First-principles data

Task: estimate the HSE result for VCr2 (Fd-3m).
Answer: volume 12.1 Å3/atom

Task: estimate the GGA-PBEsol result for tetragonal Ta5Nb3Pt4 (No. 107).
Answer: volume 16.8 Å3/atom